Q: What does PBEsol give for the band of the bend of SiH bonded to three Si (mixed with the bend of SiH bonded to Ge and two Si; one mode per cell) at the reacting site before the step SiH2Cl2(g) → SiHCl2* + H* (at two bonded surface atoms (bare Ge and bare Ge)) on otherwise hydrogen-terminated Si(110) surface (1.3 nm² per periodic cell) (remark: not checked against measurements)?
A: The absolute IR intensity A per cell (E-field perpendicular to the surface) is 0.0 km/mol.

Task: estimate the rev-vdW-DF2 result for the band of the O-H stretch of OH bonded to Hf (one mode per cell) at the reacting site before the step O-H* + SiMe3Cl → O-SiMe3* + HCl on hydroxyl-terminated monoclinic HfO2(-111) with 2.3 terminal and 2.3 bridged OH per nm² (1.3 nm² per periodic cell) (remark: not checked against measurements).
Answer: absolute IR intensity A per cell (E-field perpendicular to the surface) 12 km/mol

Task: estimate the rev-vdW-DF2 result for the band of the rock of CH3 bonded to C (mixed with the Hf-N stretch of N bonded to two C and Hf; the 4th highest in wavenumber of 4 such; one mode per cell) at the reacting site after the step O-H* + Hf(NEtMe)4 → O-Hf(NEtMe)3* + HNEtMe on amorphous SiO2 slab bearing 4.1 OH per square nanometer of surface (1.5 nm² per periodic cell) (remark: not checked against measurements; one small patch, and a learned potential made the glass; the product may have lower forms).
Answer: absolute IR intensity A per cell (E-field perpendicular to the surface) 0.0 km/mol

Q: What does rev-vdW-DF2 give for the band of the Si-F stretch of F bonded to Si (mixed with the Si-N stretch of NH bonded to two Si; motion of the slab's own bonds; the higher in wavenumber of 2 such; 2 modes per cell) on amorphous Si3N4 with 4.3 F and 4.3 NH per nm² (1.2 nm² per periodic cell) (remark: not checked against measurements; one small patch, and a learned potential made the glass)?
A: The absolute IR intensity A per cell (E-field perpendicular to the surface) is 120 km/mol.